First-principles data

PET-OMAD-S (machine-learned potential) gives SnPb₅Si₂ [I4̄] (remark: without LO-TO splitting) a maximum zone-center phonon frequency (no LO-TO splitting) of 279 cm^-1.
MACE-MPA-0 (machine-learned potential) gives Mg₂PtO₄ [Pbam] (remark: without LO-TO splitting) a maximum zone-center phonon frequency (no LO-TO splitting) of 583 cm^-1.
vdW-DF2 predicts that Pd₃Rh [Pm3̄m] (using the Pd₃Ag cell parameters) (remark: without LO-TO splitting) has a maximum zone-center phonon frequency (no LO-TO splitting) of 159 cm^-1.
PET-OMat-S (machine-learned potential) gives WPd₃ [P6₃/mmc] (remark: without LO-TO splitting) a maximum zone-center phonon frequency (no LO-TO splitting) of 223 cm^-1.
r²SCAN+rVV10 predicts that SnSTe [P6̄m2] (remark: without LO-TO splitting) has a maximum zone-center phonon frequency (no LO-TO splitting) of 265 cm^-1.
r2SCAN meta-GGA gives CsAcTeSe [R3m] (+1% uniaxial strain along [11-20], other dimensions held) (remark: without LO-TO splitting) a maximum zone-center phonon frequency (no LO-TO splitting) of 130 cm^-1.
PET-OMat-S (machine-learned potential) predicts that ordered In₀.₂Al₀.₈P [Imm2] (remark: without LO-TO splitting) has a maximum zone-center phonon frequency (no LO-TO splitting) of 438 cm^-1.
DFT (PBEsol) gives TlMgInI₂Br₄ [C2] (remark: without LO-TO splitting) a maximum zone-center phonon frequency (no LO-TO splitting) of 237 cm^-1.
PET-OMAD-S (machine-learned potential) gives Ti₆Al₂As [P6̄2m] (remark: without LO-TO splitting) a maximum zone-center phonon frequency (no LO-TO splitting) of 357 cm^-1.
r²SCAN+rVV10 gives W₃TiSe₄Te₄ [Pmm2] (remark: without LO-TO splitting) a maximum zone-center phonon frequency (no LO-TO splitting) of 303 cm^-1.
PET-MAD-S 1.6 (machine-learned potential) predicts that TaPbP [P4/nmm] (remark: without LO-TO splitting) has a maximum zone-center phonon frequency (no LO-TO splitting) of 313 cm^-1.
PET-OMat-S+D3(BJ) (machine-learned potential) gives ordered Ga₀.₄Al₀.₆As [I4̄m2] (remark: without LO-TO splitting) a maximum zone-center phonon frequency (no LO-TO splitting) of 393 cm^-1.
DFT (PBEsol) gives HfTaSi₂C₄ [P3m1] (remark: without LO-TO splitting) a maximum zone-center phonon frequency (no LO-TO splitting) of 864 cm^-1.
DFT (PBEsol) gives NaLiMgTe2 [P3m1] (remark: without LO-TO splitting) a maximum zone-center phonon frequency (no LO-TO splitting) of 318 cm^-1.
PET-OMAD-S (machine-learned potential) predicts that HfZrN₂O [I4mm] (remark: without LO-TO splitting) has a maximum zone-center phonon frequency (no LO-TO splitting) of 761 cm^-1.
r2SCAN meta-GGA gives CaIn₂P₂ [R3̄m] (remark: without LO-TO splitting) a maximum zone-center phonon frequency (no LO-TO splitting) of 286 cm^-1.
HSE06 hybrid DFT gives NaLiCdO₂ [C2/m] (remark: without LO-TO splitting) a maximum zone-center phonon frequency (no LO-TO splitting) of 561 cm^-1.
rVV10 predicts that HgAt₂ [P4₂/nmc] (remark: without LO-TO splitting) has a maximum zone-center phonon frequency (no LO-TO splitting) of 110 cm^-1.
r2SCAN meta-GGA gives LaAuGa₆ [P4/mmm] (biaxially strained by -2% in the (100) plane) (remark: without LO-TO splitting) a maximum zone-center phonon frequency (no LO-TO splitting) of 259 cm^-1.
DFT (PBEsol) gives K₃AgTe [P6₃/m] (remark: without LO-TO splitting) a maximum zone-center phonon frequency (no LO-TO splitting) of 226 cm^-1.
DFT (PBEsol) gives LaCu₂Ga₃ [P6/mmm] (biaxially strained by +0.8% in the (101̄0) plane) (remark: without LO-TO splitting) a maximum zone-center phonon frequency (no LO-TO splitting) of 249 cm^-1.
r2SCAN meta-GGA predicts that Zn4AsPN6 [Cm] (remark: without LO-TO splitting) has a maximum zone-center phonon frequency (no LO-TO splitting) of 949 cm^-1.
vdW-DF gives zinc-blende cobalt mononitride (remark: without LO-TO splitting) a maximum zone-center phonon frequency (no LO-TO splitting) of 563 cm^-1.
DFT (PBEsol) predicts that LiYPdGe [F4̄3m] (remark: without LO-TO splitting) has a maximum zone-center phonon frequency (no LO-TO splitting) of 345 cm^-1.